Computed values

Compound & Space group & Theory & Remark & E_form [eV/atom] & experimental value \\
\hline
K3RbCd4Cl12 & Im-3m & MACE-MPA-0 (machine-learned potential) & - & -1.54 & - \\
beta-antimony(III,V) oxide & - & DFT-LDA & doubtful: it includes the strain energy of another functional's geometry & -1.76 & Sb2O4 (phase not stated): formation enthalpy -907.5 kJ/mol (298 K) \\